Q: What does rMS-RPBEl give for SeTeTi3 [Cmcm] (remark: doubtful: it includes the strain energy of another functional's geometry)?
A: The mixing energy relative to Ti3Te2 and Ti3Se2 in the I4/mmm structure is 2.697 meV per atom.